Simulation summary

compound	system	functional	remark	isotropic hyperfine constant A$_{iso}$ of ¹¹⁵In [MHz]	smallest-magnitude eigenvalue of the In-115 hyperfine matrix [MHz]	A$_{mid}$(¹¹⁵In) (hyperfine principal value of intermediate magnitude) [MHz]	largest-magnitude eigenvalue of the In-115 hyperfine matrix [MHz]
underdense amorphous InGaZnO$_4$ of density 5.53 g/cm³	In atom (neighbours O at 2.08, 2.10 and 2.24 Å; H at 1.68 Å; nearest metal In at 3.37 Å; 1.68 Å from the defect) at an O vacancy holding one H (charge 0; as H on metal; the missing O was bonded to 2 In and 1 Zn; nearest metals In at 1.9 Å, In at 2.3 Å, Zn at 2.4 Å, In at 3.2 Å and Zn at 3.3 Å)	LAK on r2SCAN geometries	not checked against measurements; a learned potential made the glass; the isotropic part lacks core polarization; this form is never the stable one in HSE06	-235	-221	-239	-245